Formula; Space group; System; Method; Remark; ²⁷Al C_Q [MHz]; Voronoi atomic spin population ρ [electrons]
α-alumina; R-3c; oxygen-yttrium pair (O_i–Y_Al), charge -1, spin 1/2, about C1 symmetry, nucleus: Al with 6 O at 1.84 to 2.04 Å, 1.9 Å from the atom with the most spin; PBEsol on HSE06 geometries; this charge is never the stable one; 5.06; -0.004
wurtzite aluminum nitride; -; calcium substituting for aluminum (Ca_Al), charge 0, spin 1/2, about Cs symmetry, nucleus: Al with 4 N at 1.86 to 1.90 Å, 1.9 Å from the atom with the most spin, mean of 2 alike; r2SCAN on HSE06 geometries; -; 5.51; -0.006